Calculated properties

Formula & Space group & Case & Theory & Remark & Result \\
\hline
Cd$_4$Zn$_4$S$_3$Se$_5$ & No. 156 & copper at the zinc position (site 2 of 4), sublattice concentration 1/12 & DFT-HSE06 & - & calculated energy of the lowest unoccupied state relative to the highest occupied state 0.000 eV \\
La$_2$Rh$_4$AuAs$_3$ & No. 115 & neutral rhodium vacancy (site 2 of 3), cell size N$_{atoms}$ = 30 & DFT-HSE06 & - & DOS within ~0.4 eV of E$_F$ 0.386 states/eV per atom \\
SiSe$_2$ (silicon(IV) selenide) & No. 115 & - & LDA+SOC & doubtful: differences from other cells or methods may come from unequal k-meshes, smearings or other settings & electron effective mass 0.20 m_e \\
TiV$_4$Cr & No. 12 & - & DFT-HSE06 & doubtful: it includes the strain energy of another functional's geometry & formation enthalpy 0.21 eV/atom \\
BaRuZnP & - & thin (100)-oriented layer, roughly 8 angstroms thick, using the ordered phase's crystallographic axes, outermost ruthenium atoms replaced by osmium & DFT-HSE06 & - & calculated VBM–CBM gap 0.00 eV \\
PdTe (palladium monotelluride) & No. 160 & neutral interstitial palladium, cell size N$_{atoms}$ = 30 & DFT-PBEsol & - & DOS within ~0.4 eV of E$_F$ 0.453 states/eV per atom \\
LiAuH$_2$ & No. 166 & - & PET-OMAD-S (machine-learned potential) & - & bulk modulus 44 GPa \\
In2Al2NP3 & Pmm2 & - & DFT-HSE06 & - & calculated largest spacing between adjacent energy levels near the Fermi level 0.826 eV; calculated energy of the lowest unoccupied state relative to the highest occupied state 0.826 eV \\
BiTaO$_4$ (bismuth orthotantalate) & No. 30 & tin at the bismuth position, sublattice concentration 1/4 & r2SCAN+D3(BJ)-ATM & - & energy of substitution 0.41 eV \\
SrCa$_2$Zn$_5$Ga$_4$ & No. 5 & - & DFT-HSE06 & - & calculated VBM–CBM gap 0.00 eV \\
TaPd & No. 129 & (100) surface plane, film thickness 4.9 Å & WC & doubtful: it includes the strain energy of another functional's geometry & E$_{surf}$ 2.82 J/m² \\
MgIrZn & No. 12 & neutral magnesium on the zinc site, 36-site supercell, all Δμ = 0 relative to the elemental phases & r2SCAN+SOC & doubtful: it includes the strain energy of another functional's geometry & formation energy E$_f$ 0.47 eV \\
Mg8La & - & (110) film, about 14 Å thick ({100} on the underlying cubic axes), with Ca for the outermost Mg & WC & - & work function φ 1.85 eV \\
Sn$_2$Ge$_3$Se$_2$Te$_3$ & No. 160 & (11$\bar{2}$0) surface plane, film thickness 4.2 Å & DFT-HSE06 & - & mean nearest-neighbour (NN) spacing 2.705 angstrom; film thickness measured between the outermost atomic centers 2.000 angstrom; shortest nearest-neighbor distance 2.568 angstrom \\
Pt$_5$PdS$_{12}$ & No. 12 & - & r2SCAN+D3(BJ) & - & a 6.120 angstrom; lattice constant b 10.60 angstrom; c 10.78 angstrom; ρ$_{calc}$ 7.091 g cm⁻³; mean nearest-neighbour (NN) spacing 2.384 angstrom; conventional unit-cell parameter β 100.9 ° \\
Mg3Sn2ZnO6 & Pm & neutral O vacancy (next to 1 Mg and 3 Sn), 24-atom cell, from the pure elements & r2SCAN+D3(BJ) & - & formation energy E$_f$ 4.31 eV \\